DFT results

Crystal  Symmetry  System  Functional  Remark  Result
Cu_5 on clean RuO$_2$(110)  -  lowest-energy isomer identified, without surface reaction  r2SCAN+rVV10  this method missed its lab check; the slab's magnetism may be an artefact  binding energy per atom against isolated adatoms (positive if bound) 0.84 eV; energy to detach one atom as an isolated adatom 1.09 eV
a free-standing (0001) film of 7 cation layers cut from wurtzite (P63mc) ZnO  -  2×2 cell, with 2 × (OH⁻ added on the positive face and H⁺ added on the negative face), doped with 1 Mg for Zn per 36 Å² cell, dopants in the outermost cation layer at the polarization's positive face  LDA on r2SCAN+rVV10 geometries  the same calculation in r2SCAN+rVV10 missed its lab check  segregation energy from the film's middle (negative if favorable) -0.312 eV per Mg
an O vacancy holding one H in amorphous In-Mg oxide (In:Mg = 5:1)  -  mean over sites  HSE06 (relaxed in HSE06)  a learned potential made the glass; not checked against measurements  reaction energy per H of filling the vacancy from H2 gas (negative if favourable) (charge 0 when empty and +1 when filled, Fermi level at the conduction band minimum) -0.56 eV; reaction energy per H of filling the vacancy from H2 gas (negative if favourable) (charge +2 when empty and +1 when filled, Fermi level at the conduction band minimum) -0.01 eV
diamond cubic Si  Fd-3m, cubic  boron–tellurium defect pair ($\mathrm{B_{Si}}$–$\mathrm{Te_{Si}}$), charge 0, spin 1/2, about Cs symmetry, nucleus: Si with 4 Si at 2.36 Å, 8.13 Å from the atom with the most spin  PBEsol on HSE06 geometries  the cell is far too small for this state; sensitive to the k-mesh; the isotropic part lacks core polarization  isotropic ²⁹Si hyperfine coupling a -19.1 MHz; axial ²⁹Si hyperfine coupling b (A∥ = a + 2b) -0.19 MHz
β-Si$_3$N$_4$(0001) surface with 6.0 NH$_2$ and 6.0 NH groups per nm²  -  Si atom (in Cl4Si2; bonded to Cl and Si, and to N of the surface) of the adsorbed product of the step N-Si(SiCl3)Cl2* + H → N-Si(SiCl3)Cl* + HCl (earlier: Si2Cl6 binds at N-H and loses Cl as HCl; SiCl3 = trichlorosilyl), adsorbed at a surface density of 0.67 × 10¹⁴ per cm²  r2SCAN ΔSCF on r2SCAN+rVV10 geometries  its lab check passed, but had no case like this; the product may have lower forms; less sure, as electrons probably drifted into a level that the hole pulls down  core-level Si 2p3/2 binding energy (from the vacuum level of the adsorbate-free surface, calibrated to one measured line) 105.44 eV; core-level Si 2p3/2 binding-energy shift (relative to the substrate's own line) 0.77 eV; final-state (screening) part of the Si 2p3/2 shift (relative to the substrate's own line) -0.38 eV
α-cristobalite SiO$_2$(101) surface with 4.9 single silanol groups per nm²  -  C atom (in C8H20HfN2; bonded to 3 H and C; one of 4 alike) of the adsorbed product of the step O-Hf(NEt2)3* + H → O-Hf(NEt2)2* + HNEt2 (earlier: Hf(NEt2)4 binds at O-H and loses NEt2 as HNEt2), adsorbed at a surface density of 0.61 × 10¹⁴ per cm²  PBEsol ΔSCF on r2SCAN+rVV10 geometries  not checked against measurements; the product may have lower forms  core-level C 1s binding-energy shift (relative to C bonded to 3 H and C in gaseous Hf(NEt2)4) -0.02 eV
otherwise H-terminated diamond (110) surface  -  reaction PH3(g) → PH2* + H* (dissociative adsorption) at two bonded surface atoms (bare C and bare C), 1.07 nm² supercell  RPBE//r2SCAN+rVV10  r2SCAN+rVV10 missed its lab check on barriers  activation barrier (from the adsorbed state) 0.41 eV; transition-state energy (relative to the separated reactants) 0.50 eV; reverse barrier 1.97 eV; overall barrier (largest rise from any state to a later one) 0.50 eV
S substituting for Ir at the coincidence interface of IrAl(110) with Ta-terminated WC-type TaN(0001)  -  one solute atom per 1.14 nm², matched at 9:16 surface cells, rotated by 5.9°, TaN strained by -0.4% and -4.2%  RPBE  not checked against measurements; an idealized interface, with no sites tried inside the TaN  segregation energy from a substitutional site in bulk IrAl (negative if bound) (most stable site) -1.70 eV
amorphous In-Zn-O with In:Zn = 5:1  -  O atom (bonded to 3 In and 1 Zn; 3.01 Å from the defect) at an O vacancy holding two H (charge 0; as two H on metals; the missing O was bonded to 2 In and 1 Zn; nearest metals Zn at 2.0 Å, In at 2.2 Å, In at 2.5 Å, Zn at 2.7 Å and In at 3.5 Å)  LAK on r2SCAN geometries  such values missed their lab check; a learned potential made the glass; includes a lasting rearrangement of the glass  quadrupole coupling C_Q of ¹⁷O 3.55 MHz
monoclinic HfO$_2$  -  lutetium–lutetium defect pair ($\mathrm{Lu_{Hf}}$–$\mathrm{Lu_{Hf}}$), total magnetic moment 0 μB for q = 0 and 1 μB for q = -1, metastable configuration at q = -1  DD-r2SCAN  one charge is never the lowest (negative U); one vibration describes it poorly; such values missed their lab check  effective phonon energy (charge 0, along the 0/-1 configuration coordinate) 57 meV; Huang Rhys factor (charge -1, from the geometry of charge 0) 110; effective phonon energy (charge -1, along the 0/-1 configuration coordinate) 39 meV
amorphous In-Zn oxide (In:Zn = 1:2)  -  O atom (bonded to 1 In and 3 Zn; 3.70 Å from the defect) at an O vacancy holding one H (charge -1; as H on metal; the missing O was bonded to 1 In and 3 Zn; nearest metals Zn at 1.9 Å, Zn at 2.1 Å, In at 2.3 Å, Zn at 2.4 Å and Zn at 2.8 Å)  LAK on r2SCAN geometries  such values missed their lab check; a learned potential made the glass; it may ionize in a larger cell; metals trap two of the electrons, and in HSE06 such forms are almost never as stable as charge +1  quadrupole coupling C_Q of ¹⁷O 1.64 MHz
one Cu atom filling a single Si vacancy 2.6 Å beneath the Si/Ti-terminated (0001) facet of Ti$_5$Si$_3$  -  -  rev-vdW-DF2  this method missed its lab check on pure metals  substitution energy (Cu taken from solid Cu, Si returned to solid Si) 1.93 eV; segregation energy (from the like site 5.1 Å deep, negative if this site is favored) -0.19 eV
aqueous-phase [Au(C$_3$H$_4$N$_2$)$_2$]+  -  linear, singlet, ligand bound by 2 ring N, protonated at ring N ×2; ligand, in any protonation state: imidazole  ωB97M-V/SMD//B3LYP-D4 with 12 explicit outer waters  -  total intrinsic atomic orbital charge on the outer waters 0.12 e
Rh(CH2CHCH2)(CO)2 adsorbed on Si-terminated MnP-type RhSi(011) (axes b < a < c) precovered with 3.8 CH2CHCH2 per nm²  -  supercell area of 1.58 nm²  rev-vdW-DF2  this method missed its lab check on clean surfaces; the layer has a lower arrangement that the search missed  adsorption energy (negative if bound) -1.72 eV; change in adsorption energy from the clean surface (positive if weaker) 1.11 eV
amorphous 1:1:4 indium-gallium-zinc oxide  -  Zn atom (bonded to 4 O; 3.19 Å from the defect) at an O vacancy with one H 2.9 Å away (charge -1; as H on metal; the missing O was bonded to 4 Zn; the metals nearest to the vacant site are Zn at 1.1 Å, Zn at 1.6 Å, Zn at 2.2 Å, Zn at 3.2 Å and Zn at 3.3 Å)  r²SCAN  not checked against measurements; a learned potential made the glass; metals trap two of the electrons, and in HSE06 such forms are almost never as stable as charge +1; includes a lasting rearrangement of the glass; without the cell's charged background, about 0.2 eV higher per unit of positive charge; with the core hole its sign may differ  initial-state Zn 1s binding-energy shift (relative to its element's mean in the defect-free film) -0.07 eV; initial-state Zn 1s binding-energy shift (relative to the same atom without the defect) 0.16 eV
amorphous In-Ga oxide (In:Ga = 3:1)  -  O atom (bonded to 3 In and 1 Ga; 3.99 Å from the defect) at interstitial H (charge +1; as a hydroxyl; nearest metals Ga at 2.5 Å, In at 2.5 Å, Ga at 2.7 Å, In at 2.7 Å and Ga at 3.0 Å)  HSE06 on r2SCAN geometries  such values missed their lab check; a learned potential made the glass; includes a lasting rearrangement of the glass  quadrupole coupling C_Q of ¹⁷O 2.47 MHz